DFT results

crystal, symmetry, theory, remark, ΔE_f [eV atom⁻¹]
As1 Ga1 In1 N1, R3m, LDA, -, 0.0
F6 Sr1 Ti1, Fm-3m, TPSS, doubtful: it includes the strain energy of another functional's geometry, -3.6